formula  system  functional  remark  electronic energy of the intermediate relative to the separated reactants (with the bond whole and a new group other than water on the metal) [kJ/mol]  electronic energy of the second transition state relative to the separated reactants (Y-O breaks) [kJ/mol]
aqueous Y-O scission with the HF/H$_3$O⁺ pair as the etchant (Y(OH)$_2$(H$_2$O)-OY(OH)$_2$(H$_2$O) cluster for Y$_2$O$_3$)  explicit solvation by 3 extra waters, 1 molar etchant in preassociated form, bond from metal to entering group formed first  ωB97M-V/SMD//B3LYP-D4  this method missed its lab check; includes the metal's uptake of water; the metal may hold too few waters; forms with a further bridge, which can be much lower, were left out  -312.1  -268.6